Compound & Space group & Case & Functional & Remark & Phonon thermal conductivity in the a direction inside one 100 nm grain [W m-1 K-1] & κ$_L$ ∥ b (within one 100 nm grain) [W m-1 K-1] & c-axis κ$_{ph}$ within one 100 nm crystallite [W m-1 K-1] \\
\hline
CoInO$_5$Sr$_2$ & Cmc2$_1$ & at a temperature of 600 K & r²SCAN+U & - & 2.2 & 1.3 & 1.2 \\
benitoite-type BaO$_9$Si$_3$Sn & - & at a temperature of 300 K & r²SCAN & - & 1.9 & 1.9 & 3.3 \\
low-temperature libethenite (copper hydroxyphosphate) & - & at a temperature of 300 K & r²SCAN & - & 1.0 & 0.89 & 1.1 \\
HgZnSe2 & Pmn21 & at 300 K & r²SCAN+rVV10 & - & 1.2 & 0.53 & 0.87 \\
inverse spinel magnesium gallate & Imma & at a temperature of 300 K & r²SCAN & - & 13 & 12 & 11 \\
spinel CrFeO$_4$Zn & Imma & at a temperature of 300 K & r²SCAN+U & - & 10 & 12 & 9.2 \\
KSe$_8$V$_5$ & Cm & at a temperature of 600 K & r²SCAN & - & 0.63 & 1.3 & 0.55 \\
ordered Ba$_{0.75}$Sr$_{0.25}$S & Cmmm & at a temperature of 600 K & r²SCAN+rVV10 & - & 1.6 & 1.5 & 1.7 \\
Mn2VSe6 & C2/m & at 600 K & r²SCAN+rVV10 & metallic, and in good metals electrons carry most of the heat; the lattice part leaves out scattering by electrons, so may be too high & 1.2 & 3.1 & 1.1 \\
AgPt2Se3 & P-3m1 & at 600 K & r²SCAN & - & 1.1 & 1.1 & 0.30 \\
GeOSe$_2$Sr & P2$_1$2$_1$2$_1$ & at a temperature of 300 K & r²SCAN & - & 1.2 & 0.65 & 0.65 \\
tetragonal Ca$_3$Mn$_2$Ge$_3$O$_{12}$ garnet & - & at a temperature of 300 K & r²SCAN+U & - & 2.5 & 2.5 & 2.1 \\